At the r2SCAN + one-dimensional multiphonon theory with HSE06 coupling level, C at an interstitial site (Cᵢ) in monoclinic HfO₂ [P2₁/c] (overall spin moment 1 μB when the defect charge is +3, 0 μB when it is +2, metastable arrangement when it is +2) (remark: one charge is never the lowest (negative U); the host also self-traps holes; the repulsion is overstated; depends on where the coupling is taken; such values missed their lab check badly, and real capture can be far faster) shows a direct multiphonon capture cross-section at 300 K (hole capture at charge +2) of 1e-19 cm².

At the r2SCAN + one-dimensional multiphonon theory with HSE06 coupling level, antisite Ga on the N sublattice (Ga_N) in GaN (spin state with total moment 2 μB for defect charge 0 and 1 μB for defect charge -1) (remark: from an extrapolated curve; other routes probably dominate; such values missed their lab check badly, and real capture can be far faster) shows a direct multiphonon capture cross-section at 300 K (hole capture at charge -1) of 1.3e-23 cm².

At the DD-r2SCAN + one-dimensional multiphonon theory with HSE06 coupling level, P replacing Si (P_Si) in α-quartz SiO₂ (spin state with total moment 0 μB for defect charge +1 and 1 μB for defect charge 0) (remark: one charge is never the lowest (negative U); the carrier changes its orbital on the way; from an extrapolated curve; other routes probably dominate; such values missed their lab check badly, and real capture can be far faster) shows a direct multiphonon capture cross-section at 300 K (electron capture at charge +1) of 1e-16 cm².

At the HSE06 + one-dimensional multiphonon theory level, Fe at an interstitial site (Feᵢ) in β-Si₃N₄ [P6₃/m] (overall spin moment 2 μB when the defect charge is 0, 3 μB when it is -1, metastable arrangement when it is 0) (remark: a lower electronic state was found; from an extrapolated curve; other routes probably dominate; depends on where the coupling is taken; such values missed their lab check badly, and real capture can be far faster) shows a direct multiphonon capture cross-section at 300 K (hole capture at charge -1) of 8e-19 cm², a direct multiphonon capture cross-section at 150 K (hole capture at charge -1) of 4.6e-19 cm², a direct multiphonon capture cross-section at 450 K (hole capture at charge -1) of 2.2e-18 cm², a direct multiphonon capture coefficient at 300 K (hole capture at charge -1) of 9.3e-12 cm³/s and an activation energy of the capture cross-section near 300 K (hole capture at charge -1) of 0.05 eV.

At the HISS + one-dimensional multiphonon theory with HSE06 coupling level, Pd replacing Zn (Pd_Zn) in ZnO (spin state with total moment 2 μB for defect charge +2 and 3 μB for defect charge +1) (remark: a lower electronic state was found; one vibration describes it poorly; other routes probably dominate; such values missed their lab check badly, and real capture can be far faster) shows a direct multiphonon capture cross-section at 300 K (electron capture at charge +2) of 1.5e-20 cm².

According to r2SCAN + one-dimensional multiphonon theory with HSE06 coupling, Os replacing Ga (Os_Ga) in monoclinic ZnGaInO₄ [P2/m] (cation-ordered structure, total magnetic moment 2 μB for q = +1 and 3 μB for q = 0) (remark: a lower electronic state was found; one charge would lose its carrier to a band; such values missed their lab check badly, and real capture can be far faster) has a direct multiphonon capture cross-section at 300 K (hole capture at charge 0) of 2.3e-19 cm².

According to DD-r2SCAN + one-dimensional multiphonon theory with HSE06 coupling, Cu replacing Si (Cu_Si) in 4H-SiC (Si_h site, net magnetic moment 2 μB when the charge is +1 and 3 μB when it is 0) (remark: the spin is unsure; such values missed their lab check badly, and real capture can be far faster) has a direct multiphonon capture cross-section at 300 K (hole capture at charge 0) of 1.8e-14 cm².

According to HSE06 + one-dimensional multiphonon theory, Au on a lattice site next to Al on a lattice site (Au_Si–Al_Si) in Si (spin state with total moment 1 μB for defect charge +1 and 2 μB for defect charge 0) (remark: the spin is unsure; from an extrapolated curve; such values missed their lab check badly, and real capture can be far faster) has a direct multiphonon capture cross-section at 300 K (hole capture at charge 0) of 2.1e-14 cm², a direct multiphonon capture cross-section at 150 K (hole capture at charge 0) of 1.2e-14 cm², a direct multiphonon capture cross-section at 450 K (hole capture at charge 0) of 2.5e-14 cm², a direct multiphonon capture coefficient at 300 K (hole capture at charge 0) of 3.3e-07 cm³/s and an activation energy of the capture cross-section near 300 K (hole capture at charge 0) of 0.02 eV.

According to HSE06 + one-dimensional multiphonon theory, Ga on Si's site next to a vacancy of Si in zinc-blende SiGe [F-43m] (an ordered alloy, net spin 0 μB at charge -1 and 1 μB at charge -2) (remark: the same atoms are lower as another defect; the spin is unsure; the pair isn't bound at some charges; from an extrapolated curve; other routes probably dominate; such values missed their lab check badly, and real capture can be far faster) has a direct multiphonon capture cross-section at 300 K (electron capture at charge -1) of 1.9e-18 cm², a direct multiphonon capture cross-section at 150 K (electron capture at charge -1) of 2.6e-20 cm², a direct multiphonon capture cross-section at 450 K (electron capture at charge -1) of 1.1e-17 cm², a direct multiphonon capture coefficient at 300 K (electron capture at charge -1) of 4e-11 cm³/s and an activation energy of the capture cross-section near 300 K (electron capture at charge -1) of 0.13 eV.

At the HISS + one-dimensional multiphonon theory with HSE06 coupling level, Os on C's site in C [Fd-3m] (net spin 0 μB at charge 0 and 1 μB at charge -1) (remark: from an extrapolated curve; such values missed their lab check badly, and real capture can be far faster) shows a direct multiphonon capture cross-section at 300 K (electron capture at charge 0) of 4.8e-15 cm².

At the DD-r2SCAN + one-dimensional multiphonon theory with HSE06 coupling level, Sn on Ge's site next to interstitial H in diamond-cubic Ge [Fd-3m] (net spin 1 μB at charge 0 and 0 μB at charge -1) (remark: one charge is never the lowest (negative U); from an extrapolated curve; near or past the s-wave limit, so it only shows fast capture; such values missed their lab check badly, and real capture can be far faster) shows a direct multiphonon capture cross-section at 300 K (hole capture at charge -1) of 3.8e-14 cm².

According to DD-r2SCAN + one-dimensional multiphonon theory with HSE06 coupling, a missing O atom (v_O) in beta-Ga₂O₃ (O site with 3 Ga ligands, mean bond length 1.87 Å, net spin moment 1 μB when the charge is +1 and 0 μB when it is 0, metastable geometry at charge +1) (remark: one charge is never the lowest (negative U); the host also self-traps holes; such values missed their lab check badly, and real capture can be far faster) has a direct multiphonon capture cross-section at 300 K (hole capture at charge 0) of 3.2e-20 cm².